Computed values

| Compound | Space group | Case | Theory | Remark | Result |
|---|---|---|---|---|---|
| Fe₅Pd₇(100) surface | C2/m, #12 | d_slab = 13.2 Å | LDA | - | density of states within about 0.2 eV of the Fermi energy 0.895 states/eV per atom; spin polarisation in the vicinity of the Fermi level -65.29 %; max. atomic spin moment m_s 3.209 μ_B |
| CoGaNiTi | F4̄3m, #216 | - | HSE06 | - | density of states within about 0.2 eV of the Fermi energy 0.138 states/eV per atom; spin polarisation in the vicinity of the Fermi level 100 %; max. atomic spin moment m_s 1.645 μ_B |
| Y5PdIn4 | P4/mmm | (101) surface, 6.9 Å film | PBEsol | - | density of states within about 0.2 eV of the Fermi energy 0.914 states/eV per atom |
| NiAl2 | Immm | - | HSE06 | - | density of states within about 0.2 eV of the Fermi energy 0.205 states/eV per atom; average v_F 9.720 10⁵ m/s |
| Al₂CuSe₄(101) surface | I4̄2m, #121 | d_slab = 14.3 Å | LDA | - | density of states within about 0.2 eV of the Fermi energy 0.702 states/eV per atom |
| Ir₃Ru | P4/mmm, #123 | - | HISS | - | density of states within about 0.2 eV of the Fermi energy 0.654 states/eV per atom; average v_F 8.375 10⁵ m/s |
| Mo₂Nb | P3̄m1, #164 | - | LDA | - | density of states within about 0.2 eV of the Fermi energy 0.592 states/eV per atom |
| FeRhTaZn(110) surface | F4̄3m, #216 | d_slab = 10.6 Å | PBEsol | - | density of states within about 0.2 eV of the Fermi energy 0.622 states/eV per atom; spin polarisation in the vicinity of the Fermi level -33.44 %; max. atomic spin moment m_s 1.738 μ_B |
| Si₂TaZr₂ | P4/mbm, #127 | - | PBEsol | - | density of states within about 0.2 eV of the Fermi energy 0.411 states/eV per atom |
| BaAg2Ge2 | I4/mmm | (100) surface, 6.8 Å film | r2SCAN | - | density of states within about 0.2 eV of the Fermi energy 0.416 states/eV per atom |
| CoPdNi4 | P3m1 | (11-20) surface, 7.6 Å film | PBEsol | - | density of states within about 0.2 eV of the Fermi energy 1.508 states/eV per atom; spin polarisation in the vicinity of the Fermi level -76.01 %; max. atomic spin moment m_s 1.956 μ_B |
| InNbTa(100) surface | I4mm, #107 | d_slab = 8.7 Å | optB86b-vdW | - | density of states within about 0.2 eV of the Fermi energy 1.146 states/eV per atom |
| V8Mo | I4/mmm | (100) surface, 4.5 Å film | HSE06 | - | density of states within about 0.2 eV of the Fermi energy 0.655 states/eV per atom |
| CuHf₃(110) surface | P4/mmm, #123 | d_slab = 8.8 Å | HSE06 | doubtful | density of states within about 0.2 eV of the Fermi energy 0.891 states/eV per atom |
| Co₅NbSc₄ | P4/mmm, #123 | - | r²SCAN+rVV10 | - | density of states within about 0.2 eV of the Fermi energy 0.445 states/eV per atom; spin polarisation in the vicinity of the Fermi level 51.43 %; max. atomic spin moment m_s 1.334 μ_B |
| In₃La₄(112̄0) surface | R3̄, #148 | d_slab = 14.6 Å | BEEF-vdW | - | density of states within about 0.2 eV of the Fermi energy 1.037 states/eV per atom |
| CrNi₅ | P4/mmm, #123 | - | HSE06 | - | density of states within about 0.2 eV of the Fermi energy 0.444 states/eV per atom; spin polarisation in the vicinity of the Fermi level -28.48 %; max. atomic spin moment m_s 2.509 μ_B |
| LiO₆RuSr₂(100) surface | I4/m, #87 | d_slab = 8.2 Å | LDA | - | density of states within about 0.2 eV of the Fermi energy 0.554 states/eV per atom; spin polarisation in the vicinity of the Fermi level 52.35 %; max. atomic spin moment m_s 0.940 μ_B |
| CHfNZr(112̄0) surface | P3m1, #156 | d_slab = 4.8 Å | BEEF-vdW | - | density of states within about 0.2 eV of the Fermi energy 0.556 states/eV per atom |
| Al₄NbNi₂Ta(010) surface | Cm, #8 | d_slab = 5.6 Å | r2SCAN | - | density of states within about 0.2 eV of the Fermi energy 0.735 states/eV per atom |
| AuIn₃Ti₄(110) surface | P4/mmm, #123 | d_slab = 8.3 Å | PBEsol | - | density of states within about 0.2 eV of the Fermi energy 1.305 states/eV per atom |
| In₂Te(0001) surface | P3̄m1, #164 | d_slab = 22.1 Å | r²SCAN+SOC | - | density of states within about 0.2 eV of the Fermi energy 0.313 states/eV per atom |
| CoPt₈(100) surface | I4/mmm, #139 | d_slab = 16.5 Å | HSE06 | - | density of states within about 0.2 eV of the Fermi energy 0.594 states/eV per atom; spin polarisation in the vicinity of the Fermi level -8.46 %; max. atomic spin moment m_s 2.531 μ_B |
| Al₃Ga₈(100) surface | C2/m, #12 | d_slab = 8.5 Å | TM | doubtful: the cells may differ in a second way, such as a distortion that only some of them made, so their differences needn't come from the stated change | density of states within about 0.2 eV of the Fermi energy 0.336 states/eV per atom |